Calculated properties

According to GGA-PBEsol, L12 NbZn3 in Pm-3m has a bulk modulus K of 140 GPa. At the GGA-PBEsol level, cubic uranium hafnium carbide (UHf3C4) in Pm-3m, No. 221 shows a bulk modulus K of 242 GPa. According to r²SCAN+rVV10, cubic In4GeTe3Se in Pa-3, No. 205 has a bulk modulus K of 32 GPa. At the r²SCAN+U level, Cu3Pt2Ta2O12 in Pn-3 shows a bulk modulus K of 241 GPa. At the r²SCAN level, cubic Nb4O3N in Pm-3n, No. 223 shows a bulk modulus K of 263 GPa. At the r²SCAN level, monoclinic intermetallic Fe2Pd2PtAl in P2/m, No. 10 shows a bulk modulus K of 186 GPa. According to r²SCAN, Li2CaGeO4 in I-42m has a bulk modulus K of 93 GPa. According to r²SCAN, monoclinic AlSr3LiSb2Se2 in P21/c, No. 14 has a bulk modulus K of 42 GPa. At the r²SCAN level, tetragonal barium titanium sulfide (Ba3TiS5) in I4/mcm, No. 140 shows a bulk modulus K of 42 GPa. According to r²SCAN, trigonal Zn2Cu2ScYP4 in P3m1, No. 156 has a bulk modulus K of 102 GPa. At the r²SCAN+U level, triclinic chromium iridium tantalum oxide (Cr7IrTa8O32) in P1, No. 1 shows a bulk modulus K of 219 GPa. At the r²SCAN level, trigonal platinum silver fluoride (Pt6Ag9F2) in P-31m, No. 162 shows a bulk modulus K of 146 GPa.